When the CaGa$_{2}$Al (001) surface [Pnma, #62] (11.2 Å film) is calculated with WC (remark: doubtful: it includes the strain energy of another functional's geometry), the E$_{surf}$ is 0.98 J/m².
When the (111) surface of Fr2WBr6 [Fm-3m] (18.5 Å film) is calculated with DFT-PBEsol, the E$_{surf}$ is 0.08 J/m².
We ran PET-OMAD-S (machine-learned potential) on the Nb$_{5}$Al$_{3}$ (101) surface [I4/mcm, #140] (6.8 Å film) and found that its E$_{surf}$ is 2.13 J/m².
We ran hybrid DFT (HSE06) on the (100) surface of YIrPtSi2 [P4/nmm] (10.2 Å film) (remark: doubtful: it includes the strain energy of another functional's geometry) and found that its E$_{surf}$ is 1.89 J/m².
When the Fe$_{2}$Sn$_{13}$ (100) surface [P-1, #2] (13.6 Å film) is calculated with DFT (r2SCAN) (remark: doubtful: it includes the strain energy of another functional's geometry), the E$_{surf}$ is 0.42 J/m².
When the (100) surface of Na2AgPO4 [I-42m] (7.2 Å film) is calculated with SevenNet-0 (machine-learned potential), the E$_{surf}$ is 0.66 J/m².
When the ZrTiNb$_{2}$N$_{4}$ (11-20) surface [P3m1, #156] (7.5 Å film) is calculated with MS-B86bl (remark: doubtful: it includes the strain energy of another functional's geometry), the E$_{surf}$ is 2.45 J/m².
When the (001) surface of TiGa2 [I41/amd] (6.0 Å film) is calculated with DFT-PBEsol, the E$_{surf}$ is 1.48 J/m².
When the Au$_{8}$Ge (110) surface [I4/mmm, #139] (12.3 Å film) is calculated with DFT-PBEsol, the E$_{surf}$ is 1.11 J/m².
We ran HSE12s on the CaSc$_{4}$Pd$_{5}$ (110) surface [P4/mmm, #123] (9.4 Å film) (remark: doubtful: it includes the strain energy of another functional's geometry) and found that its E$_{surf}$ is 1.14 J/m².
When the (100) surface of Rb4GaI5 [I4] (22.5 Å film) is calculated with WC (remark: doubtful: it includes the strain energy of another functional's geometry), the E$_{surf}$ is 0.13 J/m².
When the (100) surface of TaAsO5 [P4/n] (13.3 Å film) is calculated with SevenNet-l3i5+D3(BJ) (machine-learned potential), the E$_{surf}$ is 1.21 J/m².
We ran EAM (force field) on the Ni$_{5}$Al (10-10) surface [P-62m, #189] (7.4 Å film) and found that its E$_{surf}$ is 2.13 J/m².
When the (010) surface of Rb2HOCl [P21/m] (8.8 Å film) is calculated with SevenNet-0+D3(BJ) (machine-learned potential), the E$_{surf}$ is 0.33 J/m².
When the chalcopyrite CuGaSe$_{2}$ (110) surface [I-42d, #122] (5.9 Å film) is calculated with PBEsol+D3, the E$_{surf}$ is 0.67 J/m².
We ran HSE12s on the MnAl (110) surface [Pm-3m, #221] (10.3 Å film) (remark: doubtful: it includes the strain energy of another functional's geometry) and found that its E$_{surf}$ is 0.81 J/m².
When the SrPd$_{2}$ZnAl (100) surface [I-4m2, #119] (6.3 Å film) is calculated with DFT-PBEsol, the E$_{surf}$ is 1.09 J/m².
We ran PET-OMat-S (machine-learned potential) on the (11-20) surface of SrNi2Ge [R-3m] (4.1 Å film) and found that its E$_{surf}$ is 1.04 J/m².
When the Fe$_{3}$Co$_{3}$Pt$_{2}$Ni$_{2}$ (110) surface [P4mm, #99] (7.9 Å film) is calculated with DFT-PBEsol, the E$_{surf}$ is 2.47 J/m².
We ran hybrid DFT (HSE06) on the Sc$_{4}$RhPt$_{2}$Zn (10-10) surface [R-3m, #166] (4.0 Å film) (remark: doubtful: it includes the strain energy of another functional's geometry) and found that its E$_{surf}$ is 1.52 J/m².
We ran WC on the Ru$_{4}$PdSi$_{5}$ (101) surface [P4/mmm, #123] (11.4 Å film) (remark: doubtful: it includes the strain energy of another functional's geometry) and found that its E$_{surf}$ is 2.59 J/m².
When the La$_{2}$PdCu (010) surface [Amm2, #38] (7.9 Å film) is calculated with vdW-DF2 (remark: doubtful: it includes the strain energy of another functional's geometry), the E$_{surf}$ is 0.83 J/m².
We ran MACE-MPA-0 (machine-learned potential) on the Ni$_{2}$AuCuSn$_{4}$ (10-10) surface [P-3m1, #164] (10.5 Å film) and found that its E$_{surf}$ is 0.75 J/m².
When the Ca$_{4}$Ag$_{2}$ZnGa (11-20) surface [R-3m, #166] (10.3 Å film) is calculated with DFT (r2SCAN), the E$_{surf}$ is 0.71 J/m².
When the AgRu (11-20) surface [R-3m, #166] (6.8 Å film) is calculated with DFT (LDA) (remark: doubtful: it includes the strain energy of another functional's geometry), the E$_{surf}$ is 2.12 J/m².
When the LaGa$_{2}$Ge$_{2}$ (11-20) surface [P-3m1, #164] (4.4 Å film) is calculated with DFT (r2SCAN), the E$_{surf}$ is 0.79 J/m².
When the (110) surface of Ti2CoCu [Fm-3m] (6.3 Å film) is calculated with EAM (force field), the E$_{surf}$ is 1.65 J/m².
When the RhCu$_{5}$Al$_{6}$ (010) surface [Cmmm, #65] (6.3 Å film) is calculated with DFT-PBEsol, the E$_{surf}$ is 1.28 J/m².
We ran MACE-MPA-0 (machine-learned potential) on the MgLaPt (100) surface [P4/nmm, #129] (10.5 Å film) and found that its E$_{surf}$ is 0.82 J/m².
When the (11-20) surface of In2Ga2PSb3 [P3m1] (8.7 Å film) is calculated with DFT (r2SCAN), the E$_{surf}$ is 0.42 J/m².
When the Hf$_{4}$NiGe$_{4}$ (110) surface [C2/m, #12] (3.5 Å film) is calculated with DFT (r2SCAN), the E$_{surf}$ is 2.04 J/m².
We ran hybrid DFT (HSE06) on the TaNb$_{6}$ (100) surface [I4/mmm, #139] (4.9 Å film) (remark: doubtful: it includes the strain energy of another functional's geometry) and found that its E$_{surf}$ is 2.36 J/m².